First-principles data

compound; space group; case; functional; result
ZrTa2C3(10-12) surface; P-3m1; -; PBEsol; E_surf 1.86 J/m²
BaGeTeO6; P-6c2; -; HSE06; "calculated minimum direct band gap 5.30 eV; calculated band gap including spin-orbit coupling 4.99 eV"
Rh2TeO6; Pnnm; (110) surface; r2SCAN+U; IP 6.44 eV
Ba2InO3Cl; P4/nmm; temperature: 600, bands: hse06, carriers: holes, doping: 19; strained cells' stresses (r2SCAN); longitudinal modulus M passed to AMSET 120 GPa